Within DFT-r2SCAN, tetragonal FeCo2GaN (space group P4/mmm) is found to have a ΔEf of -0.08 eV per atom. tetragonal Ti4NbBi4 (space group I4/m) was studied in DFT-r2SCAN, where its density of states at the Fermi level equals 0.66 per eV per atom. Within r2SCAN+U, rhombohedral TlBi2NiO6 (space group R3) is found to have a per-atom electron population of the occupied Tl(6s) states of 0.8, a normalized first moment of the occupied Tl 6s projected density of states about the VBM of -6.24 eV, a per-atom electron population of the occupied Tl(6p) states of 0.7, a normalized first moment of the occupied Tl 6p projected density of states about the VBM of -3.96 eV, a per-atom electron population of the occupied Bi(6s) states of 1.6 and a normalized first moment of the occupied Bi 6s projected density of states about the VBM of -8.62 eV. C2H5ClN6PbS (space group P21/c) was studied in r2SCAN+rVV10, where its mean Pb Bader volume equals 24.4 Å^3, its mean C Bader volume equals 5.8 Å^3, its mean N Bader volume equals 12.7 Å^3, its mean H Bader volume equals 3.5 Å^3, its mean S Bader volume equals 28.3 Å^3 and its mean Cl Bader volume equals 34.0 Å^3. Within r2SCAN+rVV10, hexagonal Rb3Ru2Br9 (space group P6_3/mmc) is found to have an EFG Vzz (Ru) of 16.6 ×10²¹ V/m², an asymmetry parameter η of the Ru EFG tensor of 0.00, a magnitude of e²qQ/h at the Ru site of 185 MHz and a highest ν_NQR(Ru) of 55.5 MHz. rhombohedral Y16Mg3Rh4Al (space group R3m) was studied in DFT-r2SCAN, where its net spin moment equals 0.10 Bohr magnetons per atom. rhombohedral YInTe2 (space group R3m) was studied in r2SCAN+rVV10, where its bulk modulus B equals 33 GPa. orthorhombic La12Co5Ge (space group Immm) was studied in DFT-r2SCAN, where its per-atom electron population of the occupied Ge(4s) states equals 1.5, its germanium 4s band centre (filled states only, Fermi level at zero) equals -8.00 eV, its per-atom electron population of the occupied Ge(4p) states equals 3.0 and its germanium 4p band centre (filled states only, Fermi level at zero) equals -1.83 eV. Y4NiBi (space group P21/m) was studied in DFT-r2SCAN, where its NN Y–Ni separation equals 2.60 Å and its NN Y–Bi separation equals 3.17 Å. triclinic RaFe2(PO4)2 (space group P-1) was studied in r2SCAN+U, where its EFG Vzz (Ra) equals 25.8 ×10²¹ V/m², its asymmetry parameter η of the Ra EFG tensor equals 0.05, its EFG Vzz (Fe) equals 19.3 ×10²¹ V/m², its asymmetry parameter η of the Fe EFG tensor equals 0.04, its EFG Vzz (P) equals -2.52 ×10²¹ V/m² and its asymmetry parameter η of the P EFG tensor equals 0.27. rhombohedral Cs2AgAl3F12 (space group R-3m) was studied in r2SCAN shifted to the HSE06 gap, where its long-wavelength index of refraction equals 1.46, its electronic dielectric constant equals 2.12, its optical constant n at 589 nm equals 1.46, its long-wavelength refractive-index anisotropy equals 0.002, its birefringence at a wavelength of 589 nm equals 0.002 and its Abbe number Vd equals 100. Within DFT-r2SCAN, Sr2AgIn3Ga4 (space group P-4m2) is found to have an unscreened free-carrier plasma energy ħω_p of 4.41 eV, a smallest eigenvalue of the unscreened plasma frequency tensor of 2.66 eV, a lowest plasmon energy of 11.86 eV, a solar-weighted absorptance of an optically thick sample of 39 %, a luminous transmittance of a 10 nm thick film of 19 % and a spectral extent of optical hyperbolicity of 0.00 eV.